| formula | case | theory | remark | shortest O_ads–Ti_surf bond distance [Å] |
|---|---|---|---|---|
| BuOH adsorbed on TiN(111), with a full layer of O in the places of the next N | non-dissociative adsorption, θ = 1.08 nm⁻² | vdW-DF2 | an idealized termination; a bond of the surface opens | 2.10 |